DFT results

DFT (PBEsol) run on Ba5Nb5O17 in Immm, neutral O vacancy finished: change in net spin moment caused by a single vacancy = 0.00 μB
r²SCAN+U run on MgCr2O4 (magnesium chromite) in Fd-3m, neutral O vacancy finished: change in net spin moment caused by a single vacancy = 0.00 μB
r²SCAN+rVV10 run on Zn2Sn2As3P in C2, neutral Zn vacancy finished: change in net spin moment caused by a single vacancy = 0.00 μB
DFT (r2SCAN) run on Li4Cu3Mn3Sn2O16 in C2/m, neutral O vacancy finished: change in net spin moment caused by a single vacancy = -2 μB
r²SCAN+rVV10 run on Cd2Zn2TeSe3 in C2, neutral Zn vacancy finished: change in net spin moment caused by a single vacancy = 0.00 μB
r²SCAN+rVV10 run on Ag3SnSe4 in I-42m, neutral Ag vacancy finished: change in net spin moment caused by a single vacancy = 0.00 μB
r²SCAN+rVV10 run on Y3Ag2Zn9 in Immm, neutral Zn vacancy finished: change in net spin moment caused by a single vacancy = 0.00 μB
r²SCAN+rVV10 run on AlSiTe in R-3m, neutral Al vacancy finished: change in net spin moment caused by a single vacancy = 0.00 μB